Simulation summary

formula	space group	case	method	result
CaMnSn	P4/nmm	-	r2SCAN	∂Eg/∂p -19.6 meV/GPa; calculated V(dE_g/dV) 0.95 eV; calculated hydrostatic deformation potential of the lowest direct gap (dE/d ln V) 0.85 eV; logarithmic volume derivative of the magnetic moment 0.26; bulk modulus −V(∂P/∂V) 48.3 GPa
BaNi₂SbAs	P4/nmm	121Sb Mössbauer parameters	r2SCAN	Sb Mössbauer shift δ (w.r.t. InSb) 1.25 mm/s; eQV_zz(Sb) -3.45 mm/s; main component Vzz of the EFG tensor at Sb 7.87 ×10²¹ V/m²; EFG asymmetry parameter η at the Sb site 0.00
Na₃TlAt₄	Cmmm	-	r2SCAN shifted to the HSE06 gap + SOC	refractive index extrapolated to infinite wavelength 2.23; ε∞ 4.98; refractive index at a wavelength of 589 nm 2.45; long-wavelength Δn 0.024; birefringence at a wavelength of 589 nm 0.035; E_onset (direct absorption, α = 1/μm) 2.68 eV
FrRbAg₂Te₂	P-3m1	-	r2SCAN+rVV10	minimum silver–tellurium bond distance d_min 2.78 Å; minimum rubidium–silver bond distance d_min 3.74 Å; minimum francium–tellurium bond distance d_min 3.97 Å